Simulation summary

| Formula | Symmetry | Case | Method | Distance from the Sr atom to its nearest neighbour, As (charge +1) [Å] | Displacement of the Sr atom from the lattice site (charge +1) [Å] | Distance from the Sr atom to its nearest neighbour, As (charge 0) [Å] | Displacement of the Sr atom from the lattice site (charge 0) [Å] | Distance from the Sr atom to its nearest neighbour, As (charge -1) [Å] | Displacement of the Sr atom from the lattice site (charge -1) [Å] |
|---|---|---|---|---|---|---|---|---|---|
| Al2SbAs | P-4m2 | Sr on Al's site, an ordered alloy | HSE06 | 2.95 | 0.65 | 2.86 | 0.88 | 2.89 | 0.65 |